Calculated properties

the reaction Hf(CH3)(Cp)* → Hf(Cp)* + CH3* on Si-terminated HfSi(210) (axes b < c < a) was studied in r2SCAN+rVV10//rev-vdW-DF2 (remark: this method puts whole depositions too far uphill), where its ΔEr (each adsorbed species calculated separately) equals 1.12 eV.
The reaction Ge-Ge + HF → Ge-F + H-Ge of one molecule with one Ge-Ge bond in non-crystalline GeSe (for a typical Ge–Ge bond of 2.53 Å, with 2 Se and 2 Ge neighbors on the attacked atom and 2 Se and 2 Ge on the leaving atom, whose other bonds make angles of 95°, 108° and 139° with this bond) was studied in rev-vdW-DF2 on r2SCAN+rVV10 geometries (remark: the same calculation in r2SCAN+rVV10 missed its lab check on reaction energies; a learned potential made the glass; other bonds change too), where its E(product) − E(empty glass) − E(free molecule) equals 0.25 eV.
Within rev-vdW-DF2, the surface reaction SiBrI3_ads → SiBrI2_ads + I_ads on tetragonal MoSi2(110) terminated by both Mo and Si atoms (remark: not checked against measurements) is found to have a ΔEr (each adsorbed species calculated separately) of -0.82 eV.
BH2OC(CF3)(CHC(CF3)(O))(ads) → BHOC(CF3)(CHC(CF3)(O))(ads) + H(ads) on Ir(111) was studied in rev-vdW-DF2 (remark: not checked against measurements; a bond is so stretched that an adsorbate may be little more than its pieces; a lower, chelated state may have been missed), where its ΔEr (each adsorbed species calculated separately) equals -0.22 eV.
Within RPBE//r2SCAN+rVV10, the reaction SiHCl2* → SiCl2* + H* (decomposition of an adsorbed fragment; the group's H moves to a surface Ge atom that is two bonds from its site, and its Si atom bonds to a surface Ge atom that is two bonds from its site) at the two atoms of one dimer (Ge-SiHCl2 and Ge-H) on otherwise unpassivated Ge(001)-(2×1) (cell cross-section 2.56 nm² parallel to the surface) (remark: not checked against measurements; a state with two lone dangling bonds may have a lower, spin-polarized form) is found to have a reaction energy of 0.47 eV.
the breakup of the adsorbed ruthenium complex Ru(cyclo[CH2CHCHCHCHCH])(CO)3 into surface-bound Ru(CO)3 and cyclo[CH2CHCHCHCHCH] fragments on RuAl(110) terminated by aluminum and ruthenium was studied in r2SCAN+rVV10//rev-vdW-DF2 (remark: this method puts whole depositions too far uphill; a ligand is bound by another atom than usual; the slab's lower magnetic state isn't used), where its ΔEr (each adsorbed species calculated separately) equals -0.66 eV.
Within rev-vdW-DF2, the elementary reaction N2H4* + I* → NH2NH* + HI* on ε-TaN(10-11) with N termination (remark: not checked against measurements) is found to have a ΔEr (each adsorbed species calculated separately) of 1.04 eV.
Within rev-vdW-DF2//r2SCAN+rVV10, the etch step *GaCl2 + *N + HF(g) + HF(g) → *GaCl2-F + *N-H + HF(g), where F is shared with Ga and Ga (HF splitting its H-F bond over GaCl2 and N, with a second HF as the proton's relay) on (0001) surface of GaN with an Cl : top-Ga ratio of 3 : 4 (simulation cell with a 1.05 nm² cross-section parallel to the surface) (remark: not checked against measurements; other bonds change too; the polar slab has an unscreened field; the product isn't quite the equation's) is found to have a net reaction energy including product desorption, relative to the separated reactants of 0.79 eV and a reaction energy with products still adsorbed, relative to the separated reactants of 0.71 eV.
The reaction O-H* + (O)2SiH(NMe2)* → (O)3SiH* + HNMe2 (later ligand exchange; following O-H* + SiH(NMe2)3 → O-SiH(NMe2)2* + HNMe2 and then O-H* + O-SiH(NMe2)2* → (O)2SiH(NMe2)* + HNMe2; the grafted Si is bonded to two O of the surface) on hydroxylated Al2O3(0001) of the α phase, with 15.3 bridging OH groups per nm² (calculated in a cell of 1.37 square nanometers) was studied in HSE06-D3(BJ)//r2SCAN+rVV10 (remark: not checked against measurements), where its reaction energy to the separated products equals 0.50 eV.
the reaction MoHCp2Cl* + H* → MoCp2Cl* + H2* on Mo(110) was studied in RPBE//rev-vdW-DF2 (remark: this method puts whole depositions too far uphill; an adsorbate's ring lies on the surface, and has nearly left its metal), where its ΔEr (each adsorbed species calculated separately) equals 0.90 eV.
The reaction Si-O + H2 → Si-H + H-O of one molecule with one Si-O bond in amorphous MgSiO3 (at one 1.63 Å bond picked as typical, with the attacked Si bonded to 4 O, and the leaving O to 1 Si and 2 Mg at angles of 117° and 125° to the bond) was studied in PBE0-D3(BJ) on r2SCAN+rVV10 geometries (remark: the same calculation in r2SCAN+rVV10 missed its lab check on reaction energies; a learned potential made the glass; other bonds change too; the search is unsure in glasses with a metal), where its E(product) − E(empty glass) − E(free molecule) equals 1.72 eV.
the reaction Al(N(CH3)2)(Me-amd)* → Al(N(CH3)2)* + Me-amd* on Al-terminated NiAl(100) (Me-amd: N,N'-dimethylacetamidinate) was studied in optB88-vdW//rev-vdW-DF2 (remark: this method puts whole depositions too far uphill), where its ΔEr (each adsorbed species calculated separately) equals -0.27 eV.